zinc-blende Si₀.₅Ge₀.₅
functional: r2SCAN
remark: doubtful: it includes the strain energy of another functional's geometry
total energy with respect to the I-4m2 structure: -429.4 meV per atom